RuNb2 (space group P-3m1, #164), (10-10) facet, 11.7 Å thin film
functional: r2SCAN+SOC
density of states within about 0.2 eV of the Fermi energy: 0.811 states/eV per atom

Rh5Cu (space group C2/m), (010) surface, 5.6 Å film
functional: BEEF-vdW
density of states within about 0.2 eV of the Fermi energy: 1.842 states/eV per atom

Co8Mo (space group I4/mmm, #139), (001) facet, 3.5 Å thin film
functional: r2SCAN
remark: doubtful: the cell isn't fully relaxed
density of states within about 0.2 eV of the Fermi energy: 0.890 states/eV per atom
spin polarisation near the Fermi level: -8.01 %
max. atomic spin moment ms: 1.973 Bohr magnetons

BiSnPt2 (space group P-6m2, #187), (11-20) facet, 6.4 Å thin film
functional: optB86b-vdW
density of states within about 0.2 eV of the Fermi energy: 0.641 states/eV per atom

V (space group Im-3m), (11-20) surface, 10.7 Å film
functional: TM
density of states within about 0.2 eV of the Fermi energy: 1.618 states/eV per atom

CoSmSb2 (space group P4/nmm, #129)
functional: HSE06
density of states within about 0.2 eV of the Fermi energy: 0.418 states/eV per atom
spin polarisation near the Fermi level: 57.49 %
max. atomic spin moment ms: 5.747 Bohr magnetons

GaPtBa2 (space group R3m, #160), (11-20) facet, 9.0 Å thin film
functional: r2SCAN
density of states within about 0.2 eV of the Fermi energy: 0.747 states/eV per atom

AlZnCuNi (space group P4mm, #99), (110) facet, 8.2 Å thin film
functional: HSE06
density of states within about 0.2 eV of the Fermi energy: 0.294 states/eV per atom

BiPt2Y2 (space group P4/mbm, #127), (100) facet, 15.8 Å thin film
functional: PBEsol
remark: doubtful
density of states within about 0.2 eV of the Fermi energy: 0.445 states/eV per atom

MoW2Nb2 (space group Fmm2, #42), (010) facet, 9.0 Å thin film
functional: rev-vdW-DF2
density of states within about 0.2 eV of the Fermi energy: 0.810 states/eV per atom

Mn2ErGe2 (space group I4/mmm, #139)
functional: HSEsol
density of states within about 0.2 eV of the Fermi energy: 0.864 states/eV per atom
spin polarisation near the Fermi level: -69.49 %
max. atomic spin moment ms: 3.674 Bohr magnetons
experiment: ordered moment = 7.7 μB (for Er)

Cr4Ru, (100) film, about 10 Å thick ({210} on the underlying cubic axes), with Mn for the outermost Cr
functional: PBEsol
remark: doubtful
density of states within about 0.2 eV of the Fermi energy: 1.046 states/eV per atom
spin polarisation near the Fermi level: 14.15 %
max. atomic spin moment ms: 2.981 Bohr magnetons